SiSSe [Ima2, No. 46] was studied in SCAN+rVV10 (remark: doubtful: it relaxed to a cell whose proportions differ from the given one's by over 8%), where its calculated band gap equals 2.56 eV. Within HLE16, AgSr₂As [Fm-3m, No. 225] is found to have a birefringence (extraordinary less ordinary index) of 0.000. Within LDA, Ga2SeS4 [C2/m] is found to have a hole mass (harmonic mean over directions) of 0.627 m_e and a highest zone-centre vibration of the computed cell of 411.6 cm⁻¹. Within rVV10, PtCl3I [C2/m] is found to have a volume of 25.5 Å³/atom. Hg2Zn3Se4Te [R3m] (at 6 GPa) was studied in PBEsol, where its volume equals 23.8 Å³/atom. AuCd-type PtMo (+2.4% shear strain between [010] and [001]) was studied in r²SCAN+SOC, where its density of states within about 0.2 eV of the Fermi level equals 0.669 states/eV per atom, its mean Fermi velocity equals 3.792 10⁵ m/s, its energy relative to the unstrained cell equals 3.666 meV/atom and its shear stress equals 3.213 GPa. Within PBEsol, Sr₂PAt [R-3m, No. 166] is found to have a mean electronic relative permittivity of 6.314, a long-wavelength refractive index (mean over directions) of 2.513 and a birefringence (extraordinary less ordinary index) of -0.058. CdHgBeTe₃ [Imm2, No. 44] was studied in LMBJ, where its calculated band gap equals 1.34 eV.